Relaxed structures from a DFT study of the reaction B(C2H5)3(g) + H* → B(C2H5)2* + C2H6(g) (exchange with a surface group; the molecule's C atom bonds to the surface group's H atom, and the rest of the molecule stays on the surface) at a surface N adatom on H-covered AlN(0001)-2×2 with N adatoms

They can include metastable forms, forms that only their symmetry keeps from distorting, and reference structures, such as a clean host or a free molecule. Many lattices were held, and may come from another functional. Learned potentials proposed many of the starting structures, and made any amorphous part.

A slab (48 Al, 4 B, 4 C, 9 F, 24 H and 51 N atoms), relaxed in r2SCAN+rVV10 with the first 45 atoms held:
140
Lattice="10.7519 0 0 -5.3759 9.3114 0 0 0 30" pbc="T T F"
F 3.006 1.156 6
F 8.248 2.026 6
F -0.502 3.026 6
F -2.37 4.259 6
F 2.872 5.129 6
F 4.874 6.13 6
F 3.006 7.363 6
F -2.504 8.233 6
F -0.502 9.234 6
B 3.584 0 6.457
B -1.792 3.104 6.457
B 3.584 6.208 6.457
H 8.96 0 6.987
H 0.896 1.552 6.987
H 6.272 1.552 6.987
H 3.584 3.104 6.987
H 0.896 4.656 6.987
H 6.272 4.656 6.987
H -1.792 6.208 6.987
H -4.48 7.76 6.987
H 0.896 7.76 6.987
N 3.584 0 7.997
N 8.96 0 7.997
N 0.896 1.552 7.997
N 6.272 1.552 7.997
N -1.792 3.104 7.997
N 3.584 3.104 7.997
N 0.896 4.656 7.997
N 6.272 4.656 7.997
N -1.792 6.208 7.997
N 3.584 6.208 7.997
N -4.48 7.76 7.997
N 0.896 7.76 7.997
Al 1.792 0 8.585
Al 7.168 0 8.585
Al -0.896 1.552 8.585
Al 4.48 1.552 8.585
Al 1.792 3.104 8.585
Al 7.168 3.104 8.585
Al -0.896 4.656 8.585
Al 4.48 4.656 8.585
Al -3.584 6.208 8.585
Al 1.792 6.208 8.585
Al -0.896 7.76 8.585
Al 4.48 7.76 8.585
N 7.171 0.006 10.465
N 9.852 1.546 10.472
N 4.484 1.56 10.463
N 1.796 3.112 10.467
N 7.164 3.097 10.471
N 4.476 4.65 10.474
N -0.89 4.663 10.462
N -3.58 6.214 10.465
N 1.788 6.2 10.473
N -0.899 7.753 10.473
N 4.484 7.766 10.462
N -3.588 9.305 10.471
Al 3.591 0.013 11.079
Al 0.896 1.551 11.06
Al 6.259 1.553 11.103
Al -1.786 3.118 11.08
Al 3.593 3.093 11.105
Al 0.882 4.658 11.106
Al 6.272 4.655 11.062
Al -1.784 6.196 11.101
Al 3.59 6.22 11.085
Al 0.896 7.757 11.064
Al 6.258 7.761 11.102
Al 3.592 9.299 11.1
N 0.897 1.556 12.911
N 6.274 4.659 12.913
N 0.898 7.76 12.916
N 3.597 0.026 12.973
N 6.25 1.552 12.99
N -1.779 3.132 12.974
N 3.595 3.084 12.994
N 0.875 4.657 12.997
N -1.78 6.185 12.987
N 3.596 6.234 12.981
N 6.251 7.76 12.988
N 3.594 9.29 12.984
Al 1.789 0.016 13.536
Al -0.886 1.556 13.525
Al 1.784 3.09 13.549
Al 7.164 3.119 13.54
Al 4.496 4.663 13.538
Al 7.163 6.197 13.547
Al -0.885 7.763 13.53
Al 1.787 9.299 13.547
Al 1.79 6.224 13.55
Al 4.483 1.549 13.707
Al -0.896 4.656 13.709
Al 4.483 7.763 13.711
N 1.778 0.04 15.378
N -0.87 1.558 15.361
N 1.77 3.067 15.397
N 7.155 3.14 15.383
N 4.522 4.666 15.378
N 1.779 6.245 15.401
N 7.155 6.177 15.388
N -0.869 7.764 15.368
N 1.774 9.276 15.389
N 4.486 1.554 15.812
N -0.884 4.659 15.837
N 4.49 7.77 15.796
Al 0.875 1.545 16.007
Al 6.274 4.658 16.014
Al 0.878 7.765 16.012
Al 8.873 0.164 16.132
Al 6.465 1.555 16.141
Al 8.872 2.943 16.142
Al 3.501 3.264 16.116
Al 1.1 4.656 16.136
Al -1.881 6.377 16.144
Al -4.291 7.767 16.135
Al -1.883 9.156 16.137
Al 3.505 6.062 16.151
N 8.072 1.552 17.324
N 2.764 4.661 17.349
N -2.686 7.771 17.325
H 0.783 1.517 17.63
H 6.251 4.652 17.646
H 0.791 7.771 17.637
H 8.076 1.544 18.338
H -2.687 7.775 18.339
H 2.907 7.355 18.402
H 2.768 2.228 18.589
H 4.578 6.807 18.726
B 2.905 4.457 18.759
C 3.587 6.966 19.173
C 3.026 2.985 19.347
H 4.102 2.849 19.556
C 3.046 5.673 19.771
H 3.696 7.766 19.913
H 2.047 5.859 20.199
H 1.16 2.772 20.443
C 2.236 2.69 20.625
H 3.659 5.374 20.63
H 2.427 1.682 21.004
H 2.49 3.396 21.42
